Computed values

We ran DFT-PBEsol on tetragonal MnAu4Zn3 (#139) and found that its formation energy is -0.17 eV atom⁻¹.
We ran DFT-HSE06 on cubic RbPbRhF6 (#216) and found that its formation energy is -2.24 eV atom⁻¹.
We ran DFT-r2SCAN on monoclinic PdPt2Ni4 (#12) and found that its formation energy is -0.04 eV atom⁻¹.
We ran SOGGA on tetragonal HfAuSiAs (#129) and found that its formation energy is -0.51 eV atom⁻¹.
We ran DFT (LDA) on orthorhombic AuSn2Te3 (#71) (remark: doubtful: it includes the strain energy of another functional's geometry) and found that its formation energy is -0.15 eV atom⁻¹.
When rhombohedral LaHfP2 (#166) is calculated with RPA@r²SCAN (remark: doubtful: it includes the strain energy of another functional's geometry), the formation energy is -1.48 eV atom⁻¹.
We ran DFT-r2SCAN on hexagonal La6CuAuAl6Si4 (#189) and found that its formation energy is -0.63 eV atom⁻¹.
We ran GAM on orthorhombic CaPdSn4 (#63) (remark: doubtful: it includes the strain energy of another functional's geometry) and found that its formation energy is -0.21 eV atom⁻¹.